Q: What does TASK give for a neutral Ta-on-Hf antisite in HfTa2C2 [Immm] (35-atom supercell)?
A: The mean density of states in a window of roughly ±0.4 eV centred on EF is 0.286 states/eV per atom.

Task: estimate the r²SCAN+SOC result for germanium (Ge) [R-3m] (remark: doubtful: the k-mesh, or the interpolation on it, may be too coarse).
Answer: mean density of states in a window of roughly ±0.4 eV centred on EF 0.537 states/eV per atom

Q: What does DFT (LDA) give for a neutral Ga-on-P antisite (site 1 of 2) in Ga3Al3N4P2 [P3m1] (36-atom cell)?
A: The mean density of states in a window of roughly ±0.4 eV centred on EF is 0.088 states/eV per atom.

Task: estimate the DFT-PBEsol result for CoCu7 [P21/m].
Answer: mean density of states in a window of roughly ±0.4 eV centred on EF 0.552 states/eV per atom, electron spin polarization in an energy window around EF -36.41 %, polycrystalline shear modulus in the Voigt-Reuss-Hill approximation 61.36 GPa, polycrystalline Young's modulus (Hill) 164.8 GPa, largest atomic spin magnetic moment 1.406 μ_B and Poisson's ratio (Voigt–Reuss–Hill average) 0.343